r2SCAN run on VBe12 (space group I4/mmm, tetragonal) finished: magnetic moment per atom = 0.00 μB/atom
r2SCAN+rVV10 run on La3SbAsO (space group P21/m) finished: magnetic moment per atom = 0.04 μB/atom
r2SCAN run on Hf5Ti (space group Imm2, orthorhombic) finished: magnetic moment per atom = 0.03 μB/atom
r2SCAN+U+rVV10 run on InCrBr2Cl (space group P4/mmm) finished: magnetic moment per atom = 0.80 μB/atom
r2SCAN run on CrFe2Zn (space group Cmmm) finished: magnetic moment per atom = 1.15 μB/atom
r2SCAN run on Ce3Os4Ge13 (space group P42mc, tetragonal) finished: magnetic moment per atom = 0.00 μB/atom
r2SCAN+rVV10 run on VSbSe (space group C2/m, monoclinic) finished: magnetic moment per atom = 0.00 μB/atom
r2SCAN+rVV10 run on CsYUSe5 (space group Cmcm, orthorhombic) finished: magnetic moment per atom = 0.00 μB/atom